Simulation summary

According to PBE+D3(BJ), a two-dimensional structure of CGe2O2 in I-4m2, tetragonal (1 layer) has an electron affinity of 5.89 eV.

At the AM05 level, a (110)-oriented surface of zinc-blende BP in F-43m, cubic (6.4 Å film) shows an electron affinity of 5.09 eV.